Calculations on the aqueous cleavage of the Si-H bond of Si(CH3)3-H (a cluster model of hydrogen-rich SiC or SiCO) by F⁻ (microsolvated by 3 extra waters, 1 mol/L etchant, associative route) with ωB97M-V/C-PCM//B3LYP-D4 (remark: this method missed its lab check) yield a Gibbs energy of activation at 25 °C taken as the largest increase from the reactants or any preceding minimum of 104.3 kJ mol⁻¹ and a base-10 logarithm of the per-bond Eyring rate in s⁻¹ at 25 °C and an etchant concentration of 1 mol L⁻¹ of -5.5.
Calculations on the aqueous cleavage of the Ge-Ge bond of GeH2(GeH3)-GeH3 (a cluster model of germanium) by F⁻ (1 further explicit water, etchant at 1 mol/L, an alternative to the lowest path found, direct path with no adduct) with ωB97M-V/C-PCM//B3LYP-D4 (remark: this method missed its lab check; rough, as a constrained structure stands in for a saddle; with so few waters the barrier may be far off; ωB97M-V's barriers for Ge and SiGe are far above those from measured etch rates) yield a Gibbs energy of activation at 25 °C taken as the largest increase from the reactants or any preceding minimum of 113.2 kJ mol⁻¹.